Calculated properties

r²SCAN-D4/SMD//B3LYP-D4 with no outer waters and a literature proton hydration energy predicts that the acid dissociation [Ru(H2O)6]²⁺ ⇌ [Ru(OH)(H2O)5]⁺ + H⁺ in water (remark: the same calculation in ωB97M-V/SMD missed its lab check; the method's mean absolute error on like measurements is 4.0 log units) has an acid ionization constant (pK_a) at 25 °C of 9.1.
r²SCAN gives wurtzite AlN alloyed with In at 33.3% of the cation sites ((0001)-oriented film at 0% biaxial strain, single Al32In16N48 special quasirandom structure) (remark: the same calculation in r2SCAN+rVV10 missed its lab check) a high-frequency dielectric constant perpendicular to the c axis of 4.99 and an ε∞ (E ∥ c) of 5.22.
r²SCAN ΔSCF on r²SCAN+rVV10 geometries gives an O atom (bonded to C, and to Ti of the surface; O-C 1.22 Å, O-surface Ti 2.14 Å; one of 2 alike) of intact adsorbed tricarbonyl(2,3-dimethylbutadiene)ruthenium on bare, unpassivated (100) TiN (adsorption density 0.86 nm⁻²) (remark: not checked against measurements) a ΔBE(O 1s) vs. O bonded to C in Ru(dmbd)(CO)3(g) (adsorbate-free surface work function added) of -4.09 eV, an initial-state part of the O 1s shift (relative to O bonded to C in gaseous Ru(dmbd)(CO)3, after adding the adsorbate-free surface's work function) of -1.62 eV and a final-state (screening) part of the O 1s shift (relative to O bonded to C in gaseous Ru(dmbd)(CO)3, after adding the adsorbate-free surface's work function) of -2.47 eV.
r²SCAN gives an extra Cu atom in densified amorphous SiO2 (charge 0, mean over cells' lowest sites) (remark: this method missed its lab check; the glass is a bond-switching model) a distance between Cu and the closest atom of 1.81 Å.